Simulation summary

With r2SCAN+rVV10, we obtain for the reaction Si-H* + SiH2(NEt2)2 → Si-SiH2(NEt2)* + HNEt2 (ligand exchange on a hydrogen-ended surface) on Si(111), with one H on each top Si atom (1.15 nm² cell) a length of the new Si-Si bond in the product of 2.36 Å.